Simulation summary

We ran r2SCAN meta-GGA on V6BP2 (#189) and found that its Fermi-level density of states is 0.59 per eV per atom. We ran r2SCAN meta-GGA on YMgCuZn (F-43m) and found that its Fermi-level density of states is 0.44 per eV per atom. We ran r2SCAN meta-GGA on Sc2Pt2InGa3 (#8) and found that its Fermi-level density of states is 0.35 per eV per atom. When RbSr2F6 (Fmmm) is calculated with r2SCAN meta-GGA, the Fermi-level density of states is 0.25 per eV per atom. When Y3Ga5 (#62) is calculated with r2SCAN meta-GGA, the Fermi-level density of states is 0.46 per eV per atom. We ran r2SCAN meta-GGA on Sc2Mg3In (#69) and found that its Fermi-level density of states is 0.69 per eV per atom. When KCrBrCl2 (#123) is calculated with r2SCAN+U+rVV10, the Fermi-level density of states is 0.16 per eV per atom. We ran r2SCAN meta-GGA on Sc3GeTe2 (#15) and found that its Fermi-level density of states is 0.40 per eV per atom.